ordered W0.5Mo0.5Se2 (P-6m2), -2% equibiaxial strain in (0001); rev-vdW-DF2; strain normal to the (0001) plane 0.940 %
ordered SnS1.75Te0.25 (P3m1), -1.5% equibiaxial strain in (0001); r2SCAN+D3(BJ); strain normal to the (0001) plane 0.938 %
GeBi3SbTe7 (P3m1), -3% equibiaxial strain in (0001); rev-vdW-DF2; strain normal to the (0001) plane 3.375 %
In2MnFeO6 (P-6m2), +1.5% equibiaxial strain in (0001); DFT (PBEsol); strain normal to the (0001) plane -1.569 %